Simulation summary

At the r²SCAN+rVV10 level, C16H24Cl6N2Pt in #2 shows a heat of formation of -0.28 eV/atom. According to r²SCAN+rVV10, Ni(IO3)2·4H2O in P21/c has a heat of formation of -0.86 eV/atom. When Ni(IO3)2(H2O)4 (phase not stated) is measured, the formation enthalpy is -1681 kJ/mol. According to r²SCAN, SrLa2Ir in #160 has a heat of formation of -0.51 eV/atom. At the r²SCAN level, Sr2La2MgRu3O12 in P21/c shows a heat of formation of -2.45 eV/atom. At the r²SCAN level, Sr6Ag5In in #71 shows a heat of formation of -0.28 eV/atom. According to r²SCAN, Hf2MnGa2 in #12 has a heat of formation of -0.46 eV/atom. According to r²SCAN, Pd2RhTe2 in #72 has a heat of formation of -0.38 eV/atom. At the r²SCAN level, Ta2Pd3S8 in Pbam shows a heat of formation of -0.83 eV/atom. At the r²SCAN level, K2SrP2O7 in #14 shows a heat of formation of -2.73 eV/atom. According to r²SCAN, Li7CoN4 in #137 has a heat of formation of -0.43 eV/atom. According to r²SCAN, Hf2Ta3Ru in #194 has a heat of formation of -0.28 eV/atom. According to r²SCAN, NbWMo2 in #216 has a heat of formation of -0.07 eV/atom.